Simulation summary

| compound | space group | functional | mean separation ⟨d⟩ between zirconium and its 10 closest neighbors [angstrom] | mean separation ⟨d⟩ between hafnium and its 10 closest neighbors [angstrom] |
|---|---|---|---|---|
| monoclinic Ir6ZrHfGe8 | Cm | r²SCAN | 2.828 | 2.811 |